{"formula": "AgInF₄", "sg": "Cmmm, No. 65", "xc": "DFT (r2SCAN)", "zz component of the Ag electric-field-gradient tensor in its principal axis system [×10²¹ V/m²]": -3.44, "asymmetry parameter η of the Ag EFG tensor": 0.92, "zz component of the In electric-field-gradient tensor in its principal axis system [×10²¹ V/m²]": 12.6, "asymmetry parameter η of the In EFG tensor": 0.89, "In quadrupolar coupling magnitude [MHz]": 236, "In NQR frequency ν_NQR (highest line) [MHz]": 36.7}